DFT results

compound, space group, method, result
Ga2Ni2Mn, P-3m1, r2SCAN, unscreened free-electron (Drude) plasma energy 5.73 eV; unscreened plasma energy (minimum over polarisation directions) 5.54 eV; lowest plasmon energy 15.01 eV; plasmonic FOM (−Re ε/Im ε) at 633 nm 0.16; solar energy absorption of an opaque layer 41 %; visible light transmission (VLT) through a 10 nm film 36 %
SnAl4Zn3Ba2, P-4m2, r2SCAN, 5d-projected local density of states at the Fermi level per eV per barium atom 0.48; 3d-projected local density of states at the Fermi level per eV per zinc atom 0.011; 3p-projected local density of states at the Fermi level per eV per aluminum atom 0.43; 5s-projected local density of states at the Fermi level per eV per tin atom 0.041; 5p-projected local density of states at the Fermi level per eV per tin atom 0.25
CrGaCuSe4, P4122, r2SCAN, n(Cu 3d) per atom summed over filled states 9.6; Cu 3d-band center vs. EF (occupied states) -2.21 eV; n(Ga 4s) per atom summed over filled states 1.1; Ga 4s-band center vs. EF (occupied states) -6.79 eV; n(Ga 4p) per atom summed over filled states 1.8; n(Cr 3d) per atom summed over filled states 4.8
InAuRhMg, P4mm, r2SCAN, n(Rh 4d) per atom summed over filled states 8.7; Rh 4d-band center vs. EF (occupied states) -2.27 eV; n(Au 5d) per atom summed over filled states 9.7; Au 5d-band center vs. EF (occupied states) -5.10 eV; n(In 5s) per atom summed over filled states 1.1; In 5s-band center vs. EF (occupied states) -6.61 eV
C18H20CuN4O6, P-1, r2SCAN+rVV10, minimum hydrogen–oxygen bond distance d_min 1.01 Å; minimum hydrogen–carbon bond distance d_min 1.08 Å; minimum carbon–oxygen bond distance d_min 1.26 Å; minimum nitrogen–carbon bond distance d_min 1.28 Å; C–C nearest-neighbor distance 1.38 Å; minimum copper–oxygen bond distance d_min 1.98 Å
CuH8C10O4F6, P-1, r2SCAN+rVV10, mean Cu Bader volume 11.3 Å^3; mean H Bader volume 5.9 Å^3; mean C Bader volume 8.0 Å^3; mean O Bader volume 14.9 Å^3; mean F Bader volume 14.9 Å^3
PbK2RbCl5, Immm, HSE06, calculated lowest direct bandgap 4.07 eV; calculated band gap with SOC 3.27 eV; calculated SOC-corrected minimum direct gap 3.35 eV
IrNiTiMg, F-43m, r2SCAN, avg. Bader charge (Mg) 1.60 e; avg. Bader charge (Ti) 1.50 e; avg. Bader charge (Ni) -0.78 e; avg. Bader charge (Ir) -2.31 e
As2O3, C2, r2SCAN with spin–orbit coupling, spin-splitting energy ΔE (VB) 0.00 meV; coefficient α of the SOC-induced valence-band spin splitting 0.05 eV Å; spin-orbit-induced spin splitting in the conduction band 9 meV; spin-splitting strength α in the conduction band 0.14 eV Å
Ir3ZrY2, P63/mmc, r2SCAN, formation enthalpy -0.92 eV per atom
Ni2FeV3P6O24, P1, HSE06, calculated band gap Eg 1.73 eV
SnGaPdCa, R3m, r2SCAN, interband ε2 at 3 eV 9.8; interband ε2 at 5 eV 6.3